Ga1 N2 Sc1 in R-3m, at 7.5 GPa
functional: PET-OMat-S (machine-learned potential)
volume per atom: 10 A^3/atom

Cl1 S1 V1 in C2/m
functional: rVV10+SOC
average DOS within approximately ±0.2 eV of the Fermi level: 0.571 states/eV per atom
highest spin magnetic moment among all atomic sites: 0.417 μB
largest single-atom μ_orb (magnitude): 0.015 μB

Se2 Ti1 in Pbcn, -2.4% biaxial strain in the (001) plane
functional: r2SCAN
remark: without LO-TO splitting
highest Γ-point phonon frequency: 322 1/cm

In7P2As3Sb2 in R3m
functional: PET-OMAD-S+D3(BJ) (machine-learned potential)
formation energy per atom: -0.1 eV per atom

Ge5 Sn3 in P-4m2, +1.5% biaxial strain in the (110) plane
functional: PET-MAD-S 1.6 (machine-learned potential)
total energy per atom referenced to zero strain: 2.745 meV per atom
average in-plane stress (σxx + σyy)/2 (tensile > 0): 1.091 GPa

RbSnS2F in P21/m
functional: PET-MAD-S 1.6 (machine-learned potential)
bulk modulus K: 25 GPa

In1 La1 Mg1 Zn2 in I-4m2
functional: PET-OMat-S (machine-learned potential)
volume per atom: 23 A^3/atom

O6 Sr1 V2 in C2/m, at 4 GPa
functional: PBEsol
lowest ω_opt(Γ) (< 0 if imaginary): 103.7 1/cm
orientationally averaged electronic relative permittivity εr,∞: 5.299
polarization-averaged long-wavelength refractive index: 2.302